Calculated properties

RPBE//rev-vdW-DF2 gives the fragmentation of surface-bound Mo(NH2)(OH) into surface-bound Mo(NH2) and OH on the (001) face of beta-Mo2N terminated by molybdenum and nitrogen (remark: this method puts whole depositions too far uphill; the program warned about an electronic state) a Δ_rE for separately adsorbed species of 1.20 eV.
HSE06-D3(BJ)//r2SCAN+rVV10 predicts that the reaction SiH2Cl* → SiH2* + Cl* (decomposition of an adsorbed fragment; the group's Cl moves to a surface Ge atom that is three or more bonds from its site, and its Si atom bonds to a surface Ge atom that is two bonds from its site) at the two atoms of one dimer (Ge-SiH2Cl and Sn-Cl) on clean Ge(001)-(2×1) apart from the reaction site (surface supercell of 2.56 nm²) (remark: not checked against measurements) has a ΔE to the best-site product found of 0.06 eV.
optB88-vdW//r2SCAN+rVV10 gives the reaction MeSO3H → CH3SO3* + H* (MeSO3H = methanesulfonic acid) on a-Si3N4 with an areal density of 4.3 per nm² for NH2 and 4.3 per nm² for NH (supercell area of 1.16 nm²) (remark: not checked against measurements; its edge-sharing tetrahedra may be unusually reactive; one patch of a glass that a learned potential made; the slab has a lower form) a ΔE_rxn (separated reactants → adsorbed products) of -1.88 eV.
rev-vdW-DF2 gives the dissociation of RhO(acac)* into Rh(acac)* and O* on Rh(111) (acac: acetylacetonate) (remark: this method puts whole depositions too far uphill) a Δ_rE for separately adsorbed species of 0.29 eV.
r2SCAN+rVV10//rev-vdW-DF2 gives the reaction SiF2CH3* → SiFCH3* + F* on Ni-terminated δ-Ni2Si(100) (axes b < a < c) (remark: not checked against measurements) a Δ_rE for separately adsorbed species of 0.57 eV.
HSE06-D3(BJ)//r2SCAN+rVV10 gives the reaction O-Hf(NEtMe)3* + MeNH2 → O-Hf(NHMe)(NEtMe)2* + HNEtMe (co-reactant's ligand exchange; following O-H* + Hf(NEtMe)4 → O-Hf(NEtMe)3* + HNEtMe; the grafted Hf is bonded to one O and one OH of the surface) on α-cristobalite SiO2(101) with single silanols (one OH per surface Si) at 4.9 per nm² (surface supercell of 1.63 nm²) (remark: not checked against measurements; other bonds change too) an energy of reaction between isolated reactants and isolated products of -1.18 eV and a product-complex energy relative to the separated reactants (products adsorbed, not yet desorbed) of -0.70 eV.
rev-vdW-DF2 predicts that bond cleavage in adsorbed MoOCl2 yielding MoCl2* + O* on the Mo/Si termination of tetragonal MoSi2(110) (remark: this method puts whole depositions too far uphill) has a Δ_rE for separately adsorbed species of 0.22 eV.
optB88-vdW//rev-vdW-DF2 predicts that MoF* dissociation to Mo* and F* on the Si-terminated Mo5Si3(110) surface (remark: this method puts whole depositions too far uphill) has a Δ_rE for separately adsorbed species of 0.85 eV.
RPBE//rev-vdW-DF2 predicts that CH3CH2CH3(ads) → CH3CH2CH2(ads) + H(ads) on NiSi(010) (Ni/Si termination, b < a < c) (remark: not checked against measurements) has a Δ_rE for separately adsorbed species of -0.21 eV.
r2SCAN+rVV10 predicts that the reaction [C4H9O3P]H* + Ru(EtCp)2 → [C4H9O3P]Ru(EtCp)* + EtCpH (Ru(EtCp)2 = bis(ethylcyclopentadienyl)ruthenium) at a full inhibitor layer of butylphosphonic acid (bound by BuPO3H2 + OH* → PC4H10O3* + H2O; 4.7 per nm²), less one molecule per cell, on amorphous Ta2O5 with 4.7 OH/nm² (supercell area of 1.27 nm²) (remark: not checked against measurements; one patch of a glass that a learned potential made; the reference layer relaxed to a lower form; the slab has a lower form) has a ΔE_rxn (separated reactants → adsorbed products) of 0.27 eV.
rev-vdW-DF2//r2SCAN+rVV10 gives the reaction MoCp2H2 → C10H11Mo* + H* (by C-H scission; MoCp2H2 = bis(cyclopentadienyl)dihydridomolybdenum) at a full inhibitor layer of bis(dimethylamino)dimethylsilane (bound by SiMe2(NMe2)2 → SiC6H17N2* + ½ H2; 2.0 per nm²) on bare Mo(110) slab (supercell area of 1.54 nm²) (remark: not checked against measurements; the inhibitors move aside, over an unknown barrier) a ΔE_rxn (separated reactants → adsorbed products) of -0.76 eV.
rev-vdW-DF2 gives the reaction SiH2I* → SiH2* + I* on Co/Si-terminated CoSi(100) (remark: not checked against measurements) a Δ_rE for separately adsorbed species of 0.20 eV.
rev-vdW-DF2 predicts that Co(tmeda)Cl2 + Al(C2H5)3 → Co(tmeda)Cl + Al(C2H5)3Cl with each species adsorbed on Al/Co-terminated CoAl(110) (tmeda: tetramethylethylenediamine) (remark: this method puts whole depositions too far uphill) has a Δ_rE for separately adsorbed species of -0.57 eV.
HSE06-D3(BJ)//r2SCAN+rVV10 predicts that the reaction SiCl2(g) → SiCl2* (addition to dangling bonds; the Si atom bridges the two sites) at an atom of a step's edge and the lower terrace's nearest (bare Si and bare C) on otherwise H-passivated 4H-SiC(000-1) surface with bilayer-high steps (surface supercell of 2.62 nm²) (remark: not checked against measurements) has an E_rxn (product vs. separated reactants) of -4.58 eV.
optB88-vdW//r2SCAN+rVV10 predicts that the reaction Ru(chd)(CO)3 → Ru(chd)(CO)2* + CO (Ru(chd)(CO)3 = tricarbonyl(1,3-cyclohexadiene)ruthenium) on Si(100)-(2×1):H with one H per dimer atom (supercell area of 1.18 nm²) (remark: not checked against measurements) has a ΔE_rxn (separated reactants → adsorbed products) of 0.18 eV, a ΔE, separated reactants → separated products of 0.38 eV and an energy required to desorb the gaseous product of 0.20 eV.
ωB97M-V//r2SCAN+rVV10 gives the ligand transfer O* + PCl3 → O-PCl2* + Cl*, which hands Cl to a top Zn atom (originally bonded to 3 O) on ZnO(10-10) (wurtzite, P6_3mc, bare surface) (cell area 1.34 nm²) (remark: not checked against measurements) a product energy with respect to the separated reactants of -3.10 eV.
rev-vdW-DF2//r2SCAN+rVV10 gives the etch step (*Ge)(*GeF)(*Si)SiF + F2(g) → (*Ge)(*GeF)SiF2 + *SiF (F2 breaking the Si-Si back bond) on Si0.5Ge0.5(100)-2×1 with one F saturating the dangling bond of each dimer atom (scission of the 2.35 Å bond at the Si center initially coordinated by one F (1.59 Å), one Si (2.35 Å) and two Ge (2.39, 2.47 Å), 1.22 nm² cell) (remark: not checked against measurements; one random arrangement of the alloy) an energy of reaction (infinitely separated reactants to product) of -6.94 eV.
rev-vdW-DF2 gives the reaction BBB* → B2* + B* on Al-terminated γ-TiAl(110) (remark: not checked against measurements) a Δ_rE for separately adsorbed species of 0.79 eV.
rev-vdW-DF2 gives the reaction CO* → C* + O* on N-terminated ε-TaN(10-11) (remark: not checked against measurements) a Δ_rE for separately adsorbed species of -1.32 eV.
optB88-vdW//r2SCAN+rVV10 predicts that the reaction Hf(MeCp)2Me(OMe) → C14H19HfO* + H* (by C-H scission; Hf(MeCp)2Me(OMe) = methoxo(methyl)bis(methylcyclopentadienyl)hafnium) at a full inhibitor layer of pyridine (bound by pyridine → C5H4N* + ½ H2; 4.7 per nm²) on bare W(110) slab (supercell area of 1.48 nm²) (remark: not checked against measurements; a product has no bond to the surface, and might desorb; the inhibitors move aside, over an unknown barrier) has a ΔE_rxn (separated reactants → adsorbed products) of 0.28 eV.
r2SCAN+rVV10 predicts that the reaction [C4H8O]H* + Ru(EtCp)2 → [C4H8O]Ru(EtCp)* + EtCpH (Ru(EtCp)2 = bis(ethylcyclopentadienyl)ruthenium) at a full inhibitor layer of butanal (bound by butanal + H* → C4H9O*; 3.0 per nm²), less one molecule per cell, on hydroxylated monoclinic ZrO2(-111) with 4.5 bridging OH nm⁻² (supercell area of 1.33 nm²) (remark: not checked against measurements) has a ΔE_rxn (separated reactants → adsorbed products) of 1.15 eV.
r2SCAN+rVV10//rev-vdW-DF2 gives scission of CHNH2* into CNH2* and H* on the (011) face of PtSi terminated by Si (axes b < a < c) (remark: not checked against measurements; the surface itself rearranges) a Δ_rE for separately adsorbed species of 0.29 eV.
ωB97M-V//r2SCAN+rVV10 predicts that the reaction SiH3* + H* → SiH4(g) (recombinative desorption) at an adatom and the nearest rest atom (N-SiH3 and Ga-H) on otherwise H-covered GaN(0001)-2×2 with N adatoms (1.05 nm² cell) (remark: not checked against measurements) has a reaction energy including product desorption of 3.72 eV, a ΔE_rxn (adsorbed products, before desorption) of 3.16 eV and an energy of desorption of the gaseous product of 0.55 eV.
RPBE//rev-vdW-DF2 gives the reaction Al(dmap)Cl2* → AlCl2* + dmap* on Al/Ni-terminated NiAl(110) (dmap: 1-dimethylamino-2-propoxide) (remark: this method puts whole depositions too far uphill; an adsorbate has partly split) a Δ_rE for separately adsorbed species of 0.84 eV.
HSE06-D3(BJ)//r2SCAN+rVV10 gives the reaction HfCl4 → HfCl3* + Cl* on pristine amorphous HfO2 (supercell area of 1.19 nm²) (remark: not checked against measurements; one patch of a glass that a learned potential made; other bonds change too) a ΔE_rxn (separated reactants → adsorbed products) of -4.26 eV.
optB88-vdW//rev-vdW-DF2 predicts that the surface reaction Ru(CH3C(O)CHC(CH2)O)_ads → Ru_ads + CH3C(O)CHC(CH2)O_ads on Ru(10-11) (remark: this method puts whole depositions too far uphill) has a Δ_rE for separately adsorbed species of -0.32 eV.
optB88-vdW//rev-vdW-DF2 gives Al(acac)I* → AlI* + acac* on the Al/Ir-terminated IrAl(110) surface (acac: acetylacetonate) (remark: this method puts whole depositions too far uphill) a Δ_rE for separately adsorbed species of 0.99 eV.
rev-vdW-DF2 predicts that the H-transfer step from adsorbed CHCHCHCHC(CH)O to the Ir(211) surface, CHCHCHCHC(CH)O* → CHCHCHCHC(C)O* + H* (remark: not checked against measurements) has a Δ_rE for separately adsorbed species of -0.13 eV.
RPBE//rev-vdW-DF2 predicts that the reaction Al(C2H5)3I* + ScI2* → Al(C2H5)2I* + Sc(C2H5)I2* on Al/Sc-terminated Al3Sc(111) (remark: this method puts whole depositions too far uphill; an adsorbate has partly split) has a Δ_rE for separately adsorbed species of -0.53 eV.
optB88-vdW//rev-vdW-DF2 gives the C2H6* ⟶ C2H5* + H* dissociation on the mixed Ru/Si-terminated (110) facet of RuSi (CsCl type) (remark: not checked against measurements) a Δ_rE for separately adsorbed species of 0.47 eV.
RPBE//rev-vdW-DF2 predicts that the reaction Ni(tmeda)Cl2* + Si* → Ni(tmeda)Cl* + SiCl* on Si-terminated NiSi2(111) (tmeda: tetramethylethylenediamine) (remark: this method puts whole depositions too far uphill) has a Δ_rE for separately adsorbed species of -0.86 eV.
optB88-vdW//r2SCAN+rVV10 gives the reaction MoCl5 → MoCl4* + Cl* at a full inhibitor layer of isopropanol (bound by iPrOH + OH* → C3H7O* + H2O; 3.6 per nm²), less one molecule per cell, on amorphous Al2O3 with 7.2 OH/nm² (supercell area of 1.11 nm²) (remark: not checked against measurements; a product has no bond to the surface, and might desorb; a surface atom is drawn up, over an unknown barrier; one patch of a glass that a learned potential made; other bonds change too; the slab has a lower form) a ΔE_rxn (separated reactants → adsorbed products) of -1.83 eV.